Simulation summary

Crystal & Space group & System & Theory & Theoretical smallest direct gap [eV] \\
\hline
GeSi2 & P-3m1 & +2.4% biaxial strain in the (0001) plane & GFN1-xTB (tight binding) & 1.046 \\